Simulation summary

r2SCAN run on tetragonal PtPd2Fe3 (space group P4/mmm) finished: self-consistent anisotropy field B_a at the r2SCAN level = 5.8 T, magnetic hardness parameter κ (self-consistent r2SCAN) = 1.39, self-consistent r2SCAN energy-product limit = 449 kJ/m³, r2SCAN saturation magnetization μ_0M_s = 1.50 T
r2SCAN run on hexagonal Mn3VHf2 (space group P6_3/mmc) finished: self-consistent anisotropy field B_a at the r2SCAN level = 38.4 T, magnetic hardness parameter κ (self-consistent r2SCAN) = 6.52, self-consistent r2SCAN energy-product limit = 41 kJ/m³, r2SCAN saturation magnetization μ_0M_s = 0.45 T
r2SCAN run on CoCr3Te6 (space group P-31m) finished: self-consistent anisotropy field B_a at the r2SCAN level = 12.0 T, magnetic hardness parameter κ (self-consistent r2SCAN) = 3.71, self-consistent r2SCAN energy-product limit = 38 kJ/m³, r2SCAN saturation magnetization μ_0M_s = 0.44 T
r2SCAN run on trigonal BiMnV2Po2 (space group P-3m1) finished: self-consistent anisotropy field B_a at the r2SCAN level = -38.5 T, magnetic hardness parameter κ (self-consistent r2SCAN) = 0.00, self-consistent r2SCAN energy-product limit = 0 kJ/m³, r2SCAN saturation magnetization μ_0M_s = 0.32 T